First-principles data

formula; case; method; remark; solution energy E_sol at the lowest-energy site (per atom, referenced to Br₂ gas) [eV]
additional Br atom in a-Ta₃₆Si₁₄N₅₀; in one cell, at the most stable site, with nearby atoms Ta 2.74, N 2.83, Si 2.86, Ta 2.88, N 2.94, Ta 2.95, N 3.00, Ta 3.06, Ta 3.14, Ta 3.46 Å away, without zero-point energy; r²SCAN; "not checked against measurements; a most stable site has a host atom moved to another place, and a lower one may have been missed; a learned potential made the glass"; -0.11
additional Br atom in a-Ta₂N; in one cell, at the most stable site, with nearby atoms Ta 2.50, Ta 2.74, Ta 2.75, N 2.87, N 2.87, Ta 2.90, Ta 2.91, Ta 2.92 Å away, without zero-point energy; RPBE on rescaled r²SCAN geometries; "not checked against measurements; a most stable site has a host atom moved to another place, and a lower one may have been missed; a learned potential made the glass"; 0.97